Computed values

* gas-phase reaction BH2(NH2) → BH(NH2) + H: PBE0-D3(BJ) r(B-H), leaving ligand, reactant geometry 1.196 angstrom, total bond order to the leaving ligand (Wiberg-Mayer analysis) 0.98, relaxed force constant of the bond that breaks 371 N/m, Bader charge of the leaving ligand in the reactant -0.64 e, De to unrelaxed fragments 451 kJ mol⁻¹